compound & system & method & remark & result \\
\hline
germanium-doped ZrO₂ in the polar Pca2_1 phase, Ge on 6.25% of cation sites & uniform switching through the tetragonal structure, (111) film, ε_biax = -1%, one quasirandom Zr₃₀Ge₂O₆₄ cell & r2SCAN+rVV10 & not checked against measurements; the path passes a structure below both polar states & ΔE_sw (switching barrier) 13.2 meV per formula unit \\
polar orthorhombic Hf₀.₅Zr₀.₅O₂ (space group 29) with cation-site Bi at 18.8% and compensating O vacancies on 4.69% of the O sublattice & zero pressure, single Hf₁₃Zr₁₃Bi₆O₆₁ SQS realization, uniform (no nucleation or domain walls) switching via Pbcm with through-plane O displacement past the cations & DFT (r2SCAN) & not checked against measurements & ΔE_sw (switching barrier) 131.9 meV per formula unit; energy of the polarization-reversed state with respect to the starting state, for a fixed dopant arrangement 13.2 meV per formula unit; spontaneous polarization P_s (half the switched charge along c) 61.8 μC cm⁻² \\
polar orthorhombic (Pca21) ZrO2 with Y on 6.25% of the cation sites and Nb on 6.25% of the cation sites & (001) film at -2% biaxial strain, one quasi-random Zr28Y2Nb2O64 cell, lowest unconstrained path found for polarization reversal in 32 formula units & DFT (LDA) & not checked against measurements; the path passes a structure below both polar states & ΔE_sw (switching barrier) 29.7 meV per formula unit \\
Pca2₁ Hf₀.₅Zr₀.₅O₂ with Sc on 12.5% and Ta on 12.5% of the cation sites & no applied stress, one quasirandom Hf₁₂Zr₁₂Sc₄Ta₄O₆₄ supercell, single-domain homogeneous reversal by way of the T phase (P4_2/nmc) & DFT (r2SCAN) & not checked against measurements & ΔE_sw (switching barrier) 72.0 meV per formula unit; energy of the polarization-reversed state with respect to the starting state, for a fixed dopant arrangement -1.2 meV per formula unit; spontaneous polarization P_s (half the switched charge along c) 52.2 μC cm⁻² \\